r2SCAN+rVV10 gives polar Pca2₁ ZrO2 with cation-site Al and anion-site F fractions of 6.25% and 3.12% respectively (zero pressure, one Zr30Al2O62F2 SQS) (remark: not checked against measurements) a theoretical band gap (counting any defect levels) of 4.44 eV.

DFT (LDA) gives HfO2:La (6.25 cat%) in the monoclinic P21/c phase with compensating V_O on 1.56% of sites (in-plane lattice fixed to the polar phase's (111) plane at +1% biaxial strain, most stable orientation of this phase, one Hf30La2O63 special quasirandom structure) (remark: not checked against measurements) a theoretical band gap (counting any defect levels) of 3.52 eV.

hybrid DFT (HSE06) gives gallium and niobium co-doped Hf0.5Zr0.5O2, monoclinic P21/c polymorph, 12.5% and 12.5% of cation sites respectively (zero pressure, one Hf12Zr12Ga4Nb4O64 SQS) (remark: not checked against measurements) a theoretical band gap (counting any defect levels) of 4.63 eV.

r2SCAN+rVV10 gives layer-doped Pca21 HfO2 (Y cation fraction 6.25%, adjacent cation planes parallel to the ab plane filled in succession, charge compensated by vacancies on 1.56% of the O sublattice) (supercell of Hf30Y2O63, σij = 0 for all components) (remark: not checked against measurements) a theoretical band gap (counting any defect levels) of 3.67 eV.